DFT results

## amorphous SiO2 with 4.1×10¹⁴ OH/cm², reaction O-H* + Ru(EtCp)(NC4H4) → O-Ru(EtCp)* + pyrrole (Ru(EtCp)(NC4H4) = (ethylcyclopentadienyl)(pyrrolyl)ruthenium) at a full inhibitor layer of acetic acid (bound by AcOH + OH* → C2H3O2* + H2O; 3.4 per nm²), less one molecule per cell,, surface cell area 1.45 nm², p = 10 Pa
transition-state theory on HSE06-D3(BJ)//r²SCAN+rVV10 results
remark: not checked against measurements; one patch of a glass that a learned potential made; the slab has a lower form; with estimated vibrations
Arrhenius activation energy of the reaction from the adsorbed state at 250 °C: 1.59 eV
decadic logarithm of the rate coefficient in s⁻¹ for reaction out of the adsorbed state at 250 °C: -3.2
log10 of the reverse rate constant in s⁻¹ at 250 °C: 9.2
Arrhenius desorption energy E_des of the gaseous product, T = 250 °C: 0.50 eV
log10 k in s⁻¹ for the product desorption step at 250 °C: 12.9
log10 of the reactive uptake coefficient at 250 °C: -11.3